Calculated properties

compound, space group, case, functional, remark, IP [eV]
HfS3, "P21/m, No. 11", "atomically thin sheet, 2 ML", HSE06@PBE, -, 6.44
CaCdF4(100) slab, "Pmmn, No. 59", slab thickness = 5.8 Å, PBE+D3, -, 6.77
TiSiN2O(010) slab, "Cc, No. 9", slab thickness = 8.7 Å, PBEsol, -, 5.13
Bi5SbSeTe8, -, "neutral Se-on-Te antisite (site 2 of 8) in a sheet, 30 atoms per supercell", PBEsol, doubtful: the reference from which the result counts may be unsound, 5.37
alpha-LiAlO2, R-3m, "(11-20) surface, 7.1 Å film", PBE+D3(BJ), -, 5.66
CuTlSe2(110) slab, "I-42d, No. 122", slab thickness = 8.3 Å, PBE+D3(BJ), -, 4.89
In3AlP4(010) slab, "Cm, No. 8", slab thickness = 6.2 Å, r2SCAN+rVV10, -, 5.60
Li3PSe4, I-42m, "(100) surface, 14.9 Å film", HSE06, -, 5.96